Computed values

a tetragonal RhIr3Si2(101) slab (P-4m2) was studied in r²SCAN, where its γ_surf equals 2.2 J/m2.